{"compound": "1T-niobium ditelluride", "method": "LDA", "density of states within about 0.4 eV of the Fermi energy [states/eV per atom]": 0.622}